DFT results

With DFT-LDA, we obtain for KTaO3 in Pm-3m a static permittivity of 127. Experiment gives it a static permittivity of 243 (cubic).
With HSE06@PBE, we obtain for Zn2SnSiO6 in R3, #146 (+3% biaxial (0001) strain at constant perpendicular cell length) a computed band gap of 3.4 eV.